Calculated properties

1. CoCl2 (space group P-3m1, #164): vdW-DF-cx (remark: without LO-TO splitting) top zone-centre optical mode 268 1/cm